Computed values

amorphous In-Ga-Zn oxide (In:Ga:Zn = 2:3:1), In atom (with a share of the trapped electrons; neighbours O at 2.16, 2.16, 2.26 and 2.54 Å; nearest metal Ga at 2.67 Å; 1.78 Å from the defect) at an O vacancy holding one H (charge -1; as H on metal; the missing O was bonded to 1 In and 2 Ga; nearest metals In at 1.8 Å, Ga at 1.8 Å, Ga at 2.4 Å, Zn at 2.8 Å and In at 2.9 Å) / HSE06 ΔSCF on r2SCAN geometries (remark: not checked against measurements; a learned potential made the glass; metals trap two of the electrons, and in HSE06 such forms are almost never as stable as charge +1; without the cell's charged background, about 0.2 eV higher per unit of positive charge) / In 3d core-level binding energy shift relative to the In average in the defect-free film: 0.07 eV
a-InZnO (In:Zn = 2:1), In atom (neighbours O at 2.09, 2.12, 2.15, 2.21 and 2.28 Å; nearest metal Zn at 3.25 Å; 2.61 Å from the defect) at interstitial H (charge +1; as a hydroxyl; nearest metals In at 2.6 Å, In at 2.6 Å, In at 2.6 Å, In at 2.7 Å and Zn at 2.8 Å) / r2SCAN ΔSCF (remark: not checked against measurements; a learned potential made the glass; includes a lasting rearrangement of the glass; without the cell's charged background, about 0.2 eV higher per unit of positive charge) / In 3d core-level binding energy shift relative to the In average in the defect-free film: 0.61 eV